r2SCAN, with a core hole gives melanotekite (Fe2Pb2Si2O9) (element: O) a mean O 1s binding energy with a core hole of 529.13 eV and a range of the O 1s binding energies over the sites of 2.01 eV.